When BiAgRb₂F₆ (P2₁/c, #14) is calculated with hybrid DFT (HSE06), the theoretical minimum direct band gap is 4.97 eV, the bandgap calculated with spin–orbit coupling (SOC) is 3.90 eV and the theoretical spin-orbit-corrected direct band-gap energy is 4.19 eV.
We ran hybrid DFT (HSE06) on C7H3Li2NO4 (C2/c) and found that its theoretical minimum direct band gap is 4.75 eV and its bandgap calculated with spin–orbit coupling (SOC) is 4.75 eV.
We ran hybrid DFT (HSE06) on Ba2DyBiO6 (Fm-3m) (remark: 4f levels left out) and found that its theoretical minimum direct band gap is 3.77 eV, its bandgap calculated with spin–orbit coupling (SOC) is 3.79 eV and its theoretical spin-orbit-corrected direct band-gap energy is 3.79 eV.
When ZnMg₂As₂ (Ibam, #72) is calculated with hybrid DFT (HSE06), the theoretical minimum direct band gap is 0.39 eV, the bandgap calculated with spin–orbit coupling (SOC) is 0.30 eV and the theoretical spin-orbit-corrected direct band-gap energy is 0.36 eV.
When Ba2CuO2I (P21/m) is calculated with hybrid DFT (HSE06), the theoretical minimum direct band gap is 3.89 eV, the bandgap calculated with spin–orbit coupling (SOC) is 3.88 eV and the theoretical spin-orbit-corrected direct band-gap energy is 3.88 eV.
We ran hybrid DFT (HSE06) on Rb3Sr2CeO6 (C2/m) and found that its theoretical minimum direct band gap is 0.45 eV.
When RbNb4Cl11 (Pmma) is calculated with DFT (r2SCAN), the theoretical minimum direct band gap is 0.68 eV.
We ran hybrid DFT (HSE06) on Np₂CdRb₂Se₆ (C2/m, #12) and found that its theoretical minimum direct band gap is 2.08 eV.